Calculated properties

When CoGaNbO6 in P21/c is calculated with r²SCAN+U, the atomic volume is 10.1 Å³/atom.
When NbVS<sub>4</sub> in Pmma is calculated with r²SCAN+rVV10, the enthalpy of formation is -1.13 eV per atom.
We ran r²SCAN on LiScVO<sub>4</sub> in Cmcm and found that its magnetization M is 0.00 μB per atom.
We ran r²SCAN on ThFe<sub>2</sub>SnC in Cmcm and found that its B<sub>0</sub> is 122 GPa.
We ran HSE06 on dilithium oxide (Li<sub>2</sub>O) in P-62m and found that its calculated minimum direct band gap is 7.12 eV.
We ran r²SCAN+rVV10 on HfZrSnO₆ in P-31c and found that its enthalpy of formation is -3.06 eV per atom.
When Li<sub>6</sub>Mn<sub>2</sub>ON<sub>2</sub>S in P4bm is calculated with r²SCAN, the density is 2.87 g/cc, the energy above the convex hull of competing phases is 91 meV/atom and the E<sub>coh</sub> is 3.69 eV per atom.
We ran r²SCAN on BaIn2ZrSe6 in Pnma and found that its enthalpy of formation is -1.28 eV per atom.